{"formula": "MoO7V2", "sg": "P21, No. 4", "xc": "r2SCAN+U+rVV10", "remark": "the magnetic order is undecided", "net spin moment [μB/atom]": 0.15}
{"formula": "MoO5W", "sg": "P21/c, No. 14", "xc": "r2SCAN+rVV10", "remark": "the magnetic order is undecided", "maximum on-site magnetic moment [μB]": 0.15, "magnetic energy difference ΔE = E_other − EFM (lowest-energy other order) [meV per magnetic atom]": 0.0}
{"formula": "SrZr2O5", "sg": "P-3", "xc": "r2SCAN", "ρ [g cm⁻³]": 5.28, "signed distance to the hull of all other phases (positive above) [meV atom⁻¹]": 210, "cohesive energy of the solid [eV/atom]": 6.86}
{"formula": "FeMgMnS3", "sg": "P4/nmm, No. 129", "xc": "r2SCAN+rVV10", "mean atomic volume [Å³/atom]": 17.5}
{"formula": "CoNi9Y2", "sg": "Imm2, No. 44", "xc": "r2SCAN", "mean atomic volume [Å³/atom]": 13.3}
{"formula": "Ga5O4Ti", "sg": "P-1, No. 2", "xc": "r2SCAN", "remark": "the magnetic order is undecided", "maximum on-site magnetic moment [μB]": 0.64, "spontaneous magnetization [T]": 0.00, "spin polarization ratio at the Fermi energy (absolute value) [%]": 0.00, "magnetic energy difference ΔE = E_other − EFM (lowest-energy other order) [meV per magnetic atom]": -3}
{"formula": "Cd3IrO6", "sg": "P2/c, No. 13", "xc": "r2SCAN", "mean atomic volume [Å³/atom]": 12.4}
{"formula": "GeSn6", "sg": "P4/mmm, No. 123", "xc": "r2SCAN", "mean atomic volume [Å³/atom]": 27.2}
{"formula": "Sn2O4Se", "sg": "P21", "xc": "r2SCAN+rVV10", "mean atomic volume [Å³/atom]": 14.8}
{"formula": "TiTl2", "sg": "C2/m, No. 12", "xc": "optB86b-vdW", "net spin moment [μB/atom]": 0.00}
{"formula": "AgFe2Ge", "sg": "I4/mmm, No. 139", "xc": "r2SCAN", "formation energy [eV/atom]": 0.15}
{"formula": "Zr4TaB2", "sg": "Pm", "xc": "r2SCAN", "ρ [g cm⁻³]": 7.83, "signed distance to the hull of all other phases (positive above) [meV atom⁻¹]": 97, "cohesive energy of the solid [eV/atom]": 6.54, "total density of states (TDOS) at EF [per eV per atom]": 0.32}
{"formula": "KLiLa5MoTc4O18", "sg": "Pc", "case": "(10-1) surface", "xc": "r2SCAN", "remark": "may be polar", "surface formation energy [J/m²]": 1.37}
{"formula": "delafossite CuO2Sc", "sg": "R-3m, No. 166", "xc": "r2SCAN", "formation energy [eV/atom]": -2.59}
{"formula": "FeH4KO14P4", "sg": "P-1, No. 2", "xc": "r2SCAN+U+rVV10", "net spin moment [μB/atom]": 0.00}
{"formula": "GaMnPd", "sg": "P63/mmc, No. 194", "case": "(11-20)-oriented surface", "xc": "r2SCAN", "E_vac − EF [eV]": 4.70}
{"formula": "Cr2O5V", "sg": "P-1, No. 2", "xc": "r2SCAN", "mean atomic volume [Å³/atom]": 9.9}
{"formula": "Cu2RhSr2", "sg": "Immm, No. 71", "case": "(001)-oriented surface", "xc": "r2SCAN", "E_vac − EF [eV]": 2.23}
{"formula": "Ag2MgO4Zr", "sg": "P2/m, No. 10", "xc": "r2SCAN", "formation energy [eV/atom]": -2.18}
{"formula": "AlHf6P2", "sg": "C2/c, No. 15", "xc": "r2SCAN+rVV10", "computed energy gap [eV]": 0.00}
{"formula": "Cu4SnTe4", "sg": "P1", "xc": "r2SCAN+rVV10", "net spin moment [μB/atom]": 0.00}
{"formula": "F3LiOV", "sg": "P-1, No. 2", "xc": "r2SCAN+U+rVV10", "remark": "the magnetic order is undecided", "net spin moment [μB/atom]": 0.17}
{"formula": "Bi2CoCuO6", "sg": "Cm, No. 8", "xc": "r2SCAN+U+rVV10", "ρ [g cm⁻³]": 8.80, "signed distance to the hull of all other phases (positive above) [meV atom⁻¹]": 92}
{"formula": "Ca2Pd2Te", "sg": "R-3m, No. 166", "xc": "r2SCAN", "net spin moment [μB/atom]": 0.00}